Computed values

| Compound | Case | Theory | Remark | ¹⁷O quadrupole coupling constant (C_Q) [MHz] |
|---|---|---|---|---|
| a-InGaZnO4 cooled at a rate of 270 × 10¹² K/s | O atom (bonded to 2 In, 1 Ga and 1 Zn; 3.04 Å from the defect) at an O vacancy holding one H (charge -1; as H on metal; the missing O was bonded to 2 In and 1 Ga; nearest metals Zn at 1.7 Å, In at 2.0 Å, In at 2.5 Å, Zn at 3.0 Å and Ga at 3.5 Å) | HSE06 on r2SCAN geometries | such values missed their lab check; a learned potential made the glass; it may ionize in a larger cell; metals trap two of the electrons, and in HSE06 such forms are almost never as stable as charge +1 | 1.68 |